| Crystal | Space group | Theory | Remark | Mean electron mass [m_e] |
|---|---|---|---|---|
| GePtS2Se2 | Imm2 | r2SCAN | - | 0.39 |
| Cu2ZnSiS3Te | Cm | r²SCAN+rVV10 | - | 0.23 |
| PdSrBr6 | R-3 | PBEsol | - | 1.60 |
| NaLuBi2O6 | R3 | BLYP | - | 0.55 |
| Lu2ScBiO6 | R3 | rev-vdW-DF2 | - | 2.25 |
| AgCuZnTiSe4 | I-4 | PBEsol | - | 0.74 |
| Ag2Na4Rb2SO3 | Pm | PBEsol | - | 0.67 |
| CsRbLi4Bi2 | Pmm2 | r2SCAN | - | 0.17 |
| Sc2AlN3 | Cmcm | HSE06 | - | 0.32 |
| InSrF5 | P-1 | PBEsol | - | 0.60 |
| HgNa2S2 | I4/mmm | PBEsol | - | 0.35 |
| CdNa2Te2 | P3m1 | r2SCAN | - | 0.13 |
| K2Ca2SbBi | P4mm | AK13 | doubtful | 2.53 |
| AgCd2AlS4 | I-42m | r2SCAN | - | 0.20 |
| RhZrLiGe | F-43m | PBEsol | doubtful | 5.08 |
| ordered Cs2CdSn0.5Si0.5 | Amm2 | SCAN | - | 0.46 |
| GaSc2YN4 | Pm | LDA | doubtful | 0.75 |
| half-Heusler ZrPdGe | F-43m | v2-sregTM | - | 0.67 |
| HfZnLa2O6 | R-3 | PBEsol+U | - | 1.93 |
| GaAlInB2N5 | Cm | LDA | - | 0.42 |
| ordered PbSe0.25S0.5Te0.25 | Pmmm | r2SCAN | doubtful | 0.18 |
| Ba2HfMnO6 | Fm-3m | HSE06 | not the ground state; doubtful | 0.52 |
| GaNbO4 | P2/c | r²SCAN+rVV10 | - | 1.07 |
| Ag3Na3SbAs | R3m | BLYP | - | 0.21 |